Calculated properties

With DFT-PBEsol, we obtain for Ca4SbBr5 (C2/m) a m$_e$* of 0.44 m_0.
With GLLB-SC, we obtain for NaAg$_2$AlF$_6$ (#225) a m$_e$* of 0.56 m_0.
With DFT-PBEsol, we obtain for HgPb$_4$Se$_5$ (#166) (remark: doubtful: the gap is so narrow that the bands may be inverted) a m$_e$* of 0.12 m_0.
Calculations on S$_7$O$_6$F$_{30}$ (#148) with rVV10 yield a m$_e$* of 2.16 m_0.
Calculations on KRhSe2 (R-3m) with DFT-r2SCAN yield a m$_e$* of 0.34 m_0.
With DFT-r2SCAN, we obtain for SrZrN$_2$ (#122) (under 3 GPa) a m$_e$* of 0.63 m_0.
Calculations on MgLi$_4$P$_2$ (#136) with DFT-PBEsol yield a m$_e$* of 0.54 m_0.
Calculations on tetragonal zirconia (shear strain of +0.75% between the [100] and [001] directions) with vdW-DF yield a m$_e$* of 0.85 m_0.
Calculations on carbon dioxide phase III (ε_[100] = -2.4%, uniaxial) with r2SCAN-L yield a m$_e$* of 0.74 m_0.
Calculations on GeP$_2$O$_6$F$_2$ (#147) with optPBE-vdW yield a m$_e$* of 0.79 m_0.
With DFT-PBEsol, we obtain for Cu$_2$InAlO$_4$ (#10) (under 4.5 GPa) a m$_e$* of 0.58 m_0.
Calculations on MgScNO (#57) (under 6 GPa) with TASK yield a m$_e$* of 0.68 m_0.
Calculations on monoclinic silver carbonate (ε_[001] = -1%, uniaxial) with DFT-r2SCAN yield a m$_e$* of 0.72 m_0.
Calculations on CaRhO6Br (P312) (on the lattice of SrRhO6Br) with MS2 yield a m$_e$* of 1.60 m_0.
With DFT-r2SCAN, we obtain for LiGaGeO$_4$ (#82) a m$_e$* of 0.43 m_0.
With DFT-PBEsol, we obtain for orthorhombic-I HfO2 (Pbca) (+4.5% shear strain between [001] and [010]) a m$_e$* of 1.18 m_0.
With DFT-r2SCAN, we obtain for CaAgTeCl (#166) a m$_e$* of 0.29 m_0.
Calculations on C18H8N4O2 (C2/m) (at 2 GPa) with rVV10 (remark: doubtful) yield a m$_e$* of 1.21 m_0.
With HSE06+D3, we obtain for C$_5$H$_9$NO$_6$S (#2) (ε_[001] = +1.5%, uniaxial) (remark: doubtful) a m$_e$* of 4.08 m_0.
With r2SCAN+D3(BJ), we obtain for C$_{13}$H$_{10}$N$_4$S$_5$ (#5) a m$_e$* of 1.50 m_0.
With DFT-r2SCAN, we obtain for silver bifluoride (#194) (under biaxial strain of +0.8% in the (0001) plane) a m$_e$* of 0.57 m_0.
Calculations on C$_5$H$_{10}$N$_2$Te$_2$ (#15) (under 6 GPa) with r2SCAN+rVV10 yield a m$_e$* of 1.00 m_0.
Calculations on WSCl4 (P-1) with HSE06+D3(BJ) yield a m$_e$* of 3.37 m_0.
Calculations on C10H22MgN4O16P4 (P-1) (at 4 GPa) with DFT (LDA) (remark: doubtful) yield a m$_e$* of 6.21 m_0.
Calculations on K$_3$LuH$_2$F$_4$ (#12) with DFT-PBEsol (remark: doubtful) yield a m$_e$* of 1.56 m_0.
Calculations on nitrogen (#12) (under 2 GPa) with GLLB-SC (remark: doubtful: the differences between the cells may be largely numerical noise or rounding) yield a m$_e$* of 2.15 m_0.
Calculations on KOsAlH6 (P312) with DFT-r2SCAN yield a m$_e$* of 0.88 m_0.
Calculations on Ba2ZnO3 (Immm) (+2% uniaxial strain along [100], other dimensions held) with GLLB-SC yield a m$_e$* of 0.49 m_0.
Calculations on ZrSnPtS$_6$ (#156) with r2SCAN+rVV10 yield a m$_e$* of 0.59 m_0.
With vdW-DF2, we obtain for InGaAl2BAs5 (Cm) a m$_e$* of 0.10 m_0.
Calculations on gold(III) chloride (#14) (under biaxial strain of +1% in the (001) plane, other dimensions fixed) with DFT (LDA) yield a m$_e$* of 2.54 m_0.
With DFT-PBEsol, we obtain for Li$_2$GeSe$_3$ (#44) a m$_e$* of 0.33 m_0.